DFT results

HSE06 on r2SCAN+rVV10 geometries predicts that lanthanum-doped Hf₀.₅Zr₀.₅O₂ in the polar Pca2_1 phase, La on 6.25% of cation sites with compensating V_O on 1.56% of O sites ((111) film at -3% biaxial strain, one quasi-random Hf15Zr15La2O63 cell) (remark: not checked against measurements) has a theoretical VBM–CBM gap (counting any defect levels) of 5.24 eV.

HSE06 on r2SCAN+rVV10 geometries gives Ce-doped polar orthorhombic Hf₀.₅Zr₀.₅O₂ (Pca2₁) with Ce on 6.25% of cation sites (stress-free, one quasi-random Hf15Zr15Ce2O64 cell, uniform polarization reversal through the tetragonal structure) a theoretical VBM–CBM gap (at the transition state) of 4.18 eV.

r²SCAN predicts that layered hexagonal (held flat) Al0.67Sc0.33N with Mg on 8.33% of the cation sites and Hf on 8.33% of the cation sites (stress-free, one quasi-random Al24Sc16Hf4Mg4N48 cell) (remark: the same calculation in HSE06 missed its lab check) has a theoretical VBM–CBM gap (counting any defect levels) of 1.52 eV.

HSE06 on r2SCAN+rVV10 geometries gives monoclinic (P21/c) Hf0.5Zr0.5O2 with Ge on 6.25% of the cation sites (clamped to the polar phase's (001) plane at +1% biaxial strain, in its own lowest orientation, one quasi-random Hf15Zr15Ge2O64 cell) (remark: not checked against measurements) a theoretical VBM–CBM gap (counting any defect levels) of 5.34 eV.

HSE06 on r2SCAN+rVV10 geometries predicts that Ga-doped wurtzite Al₀.₇₅Sc₀.₂₅N with Ga on 8.33% of cation sites ((0001) film at +1% biaxial strain, one quasi-random Al32Sc12Ga4N48 cell, uniform polarization reversal through the layered hexagonal structure) has a theoretical VBM–CBM gap (at the transition state) of 2.92 eV.

HSE gives polar orthorhombic (Pca21) HfO2 with Lu on 6.25% of the cation sites and compensating vacancies on 1.56% of the O sites (stress-free, one quasi-random Hf30Lu2O63 cell) (remark: not checked against measurements) a theoretical VBM–CBM gap (counting any defect levels) of 5.03 eV.

r²SCAN gives polar orthorhombic (Pca21) Hf0.5Zr0.5O2 with Sr on 3.12% of the cation sites and compensating vacancies on 1.56% of the O sites ((111) film at +1% biaxial strain, one quasi-random Zr16Hf15SrO63 cell) (remark: not checked against measurements) a theoretical VBM–CBM gap (counting any defect levels) of 4.08 eV.

r2SCAN+rVV10 gives Er-doped monoclinic Hf₀.₅Zr₀.₅O₂ (P21/c) with Er on 6.25% of cation sites and charge-compensating vacancies on 1.56% of O sites (stress-free, one quasi-random Hf15Zr15Er2O63 cell) (remark: not checked against measurements; 4f levels left out) a theoretical VBM–CBM gap (counting any defect levels) of 4.11 eV.